First-principles data

Task: estimate the HSE06 result for the strontium tin telluride SrSn2Te3 (P-3m1).
Answer: compression modulus 40 GPa

Task: estimate the vdW-DF2 result for Ti2PBi (P6_3/mmc).
Answer: compression modulus 85 GPa

Q: What does PBEsol give for Pb4Mg2Se5Te (P-3m1) (on the lattice of Pb4Cd2Se5Te)?
A: The compression modulus is 51 GPa.

Q: What does PBEsol give for Cu3IrGa8 intermetallic (Pm-3m)?
A: The compression modulus is 100 GPa.

Q: What does LDA give for Sr2ZrO2Te2 (I4/mmm)?
A: The compression modulus is 68 GPa.

Q: What does rev-vdW-DF2 give for the lead selenide PbSe (I4/mmm)?
A: The compression modulus is 50 GPa.
As measured, PbSe (cubic, Fm-3m) has a bulk modulus of 54 GPa (from elastic constants).

Q: What does PET-OMat-S (machine-learned potential) give for Cr2FeN (P63/mmc)?
A: The compression modulus is 217 GPa.

Q: What does SevenNet-l3i5 (machine-learned potential) give for IrRhCoCu intermetallic (P3m1)?
A: The compression modulus is 197 GPa.